Computed values

Compound & Space group & Method & Result \\
\hline
Ta$_{6}$V$_{3}$Fe$_{3}$C$_{2}$ & Imm2 & r2SCAN & avg. Bader vol. (Ta) 15.1 Å3; avg. Bader vol. (V) 11.7 Å3; avg. Bader vol. (Fe) 14.8 Å3; avg. Bader vol. (C) 11.1 Å3 \\
Mg2Pd3In2 & R-3m & r2SCAN & avg. Bader vol. (Mg) 7.0 Å3; avg. Bader vol. (Pd) 25.6 Å3; avg. Bader vol. (In) 19.4 Å3 \\
Ag(BF4)2 & C2/m & r2SCAN+rVV10 & avg. Bader vol. (Ag) 15.3 Å3; avg. Bader vol. (B) 1.0 Å3; avg. Bader vol. (F) 13.4 Å3 \\
La$_{2}$Pt$_{2}$SbP & P3m1 & r2SCAN & avg. Bader vol. (La) 21.3 Å3; avg. Bader vol. (Pt) 25.6 Å3; avg. Bader vol. (Sb) 25.5 Å3; avg. Bader vol. (P) 21.9 Å3 \\
Nb & Fddd & r2SCAN & avg. Bader vol. (Nb) 18.4 Å3 \\
Na$_{2}$Ge$_{2}$S$_{5}$ & Cmcm & r2SCAN & avg. Bader vol. (Na) 11.0 Å3; avg. Bader vol. (Ge) 12.7 Å3; avg. Bader vol. (S) 34.6 Å3 \\
HfNi$_{2}$B$_{2}$ & I4/mmm & r2SCAN & avg. Bader vol. (Hf) 11.4 Å3; avg. Bader vol. (Ni) 10.5 Å3; avg. Bader vol. (B) 9.0 Å3 \\
Ti$_{3}$NbN & Pm$\bar{3}$m & r2SCAN & avg. Bader vol. (Ti) 11.8 Å3; avg. Bader vol. (Nb) 25.7 Å3; avg. Bader vol. (N) 11.4 Å3 \\
K2PdBr4Cl2 & C2/m & r2SCAN+rVV10 & avg. Bader vol. (K) 21.3 Å3; avg. Bader vol. (Pd) 13.5 Å3; avg. Bader vol. (Br) 33.9 Å3; avg. Bader vol. (Cl) 28.9 Å3 \\
PbMnCl$_{6}$ & C2/c & r2SCAN+U+rVV10 & avg. Bader vol. (Pb) 22.5 Å3; avg. Bader vol. (Mn) 8.3 Å3; avg. Bader vol. (Cl) 27.4 Å3 \\
Sr$_{2}$Mg$_{5}$As$_{3}$N$_{2}$ & I4/mmm & r2SCAN & avg. Bader vol. (Sr) 19.2 Å3; avg. Bader vol. (Mg) 5.8 Å3; avg. Bader vol. (As) 39.4 Å3; avg. Bader vol. (N) 19.8 Å3 \\
Mg$_{2}$Ag$_{5}$Ga$_{2}$ & C2/c & r2SCAN & avg. Bader vol. (Mg) 6.6 Å3; avg. Bader vol. (Ag) 21.5 Å3; avg. Bader vol. (Ga) 20.1 Å3 \\
CaPd$_{2}$Zn & R$\bar{3}$m & r2SCAN & avg. Bader vol. (Ca) 14.1 Å3; avg. Bader vol. (Pd) 23.8 Å3; avg. Bader vol. (Zn) 16.5 Å3 \\
Ba$_{2}$Cu$_{2}$SbP & P$\bar{6}$m2 & r2SCAN+rVV10 & avg. Bader vol. (Ba) 26.9 Å3; avg. Bader vol. (Cu) 19.0 Å3; avg. Bader vol. (Sb) 34.7 Å3; avg. Bader vol. (P) 29.2 Å3 \\
Cu$_{2}$NiAl & P4/mmm & r2SCAN & avg. Bader vol. (Cu) 13.0 Å3; avg. Bader vol. (Ni) 14.2 Å3; avg. Bader vol. (Al) 6.3 Å3 \\
MgPd2ZnGa & P21/m & r2SCAN & avg. Bader vol. (Mg) 5.4 Å3; avg. Bader vol. (Pd) 20.1 Å3; avg. Bader vol. (Zn) 14.3 Å3; avg. Bader vol. (Ga) 15.0 Å3 \\
Mg$_{2}$Cu$_{2}$Ga & Immm & r2SCAN & avg. Bader vol. (Mg) 6.6 Å3; avg. Bader vol. (Cu) 22.4 Å3; avg. Bader vol. (Ga) 22.5 Å3 \\
BaIn2As & P4mm & r2SCAN+rVV10 & avg. Bader vol. (Ba) 28.6 Å3; avg. Bader vol. (In) 29.0 Å3; avg. Bader vol. (As) 33.7 Å3 \\
BaLa$_{2}$Mn$_{3}$O$_{9}$ & P$\bar{3}$c1 & r2SCAN+U & avg. Bader vol. (Ba) 19.8 Å3; avg. Bader vol. (La) 17.5 Å3; avg. Bader vol. (Mn) 7.1 Å3; avg. Bader vol. (O) 11.5 Å3 \\
MgZr$_{3}$Pd$_{12}$ & P4/mmm & r2SCAN & avg. Bader vol. (Mg) 5.6 Å3; avg. Bader vol. (Zr) 12.4 Å3; avg. Bader vol. (Pd) 17.5 Å3 \\
SrY$_{3}$Rh$_{8}$ & R3m & r2SCAN & avg. Bader vol. (Sr) 15.9 Å3; avg. Bader vol. (Y) 14.7 Å3; avg. Bader vol. (Rh) 19.3 Å3 \\
Ag3HfBr2F6 & C2/m & r2SCAN & avg. Bader vol. (Ag) 19.2 Å3; avg. Bader vol. (Hf) 9.8 Å3; avg. Bader vol. (Br) 30.3 Å3; avg. Bader vol. (F) 15.3 Å3 \\
CsNaSe3 & Cmc21 & r2SCAN+rVV10 & avg. Bader vol. (Cs) 36.2 Å3; avg. Bader vol. (Na) 10.7 Å3; avg. Bader vol. (Se) 36.2 Å3 \\
Zr3Co2Sn3 & Cmcm & r2SCAN & avg. Bader vol. (Zr) 16.0 Å3; avg. Bader vol. (Co) 17.0 Å3; avg. Bader vol. (Sn) 24.2 Å3 \\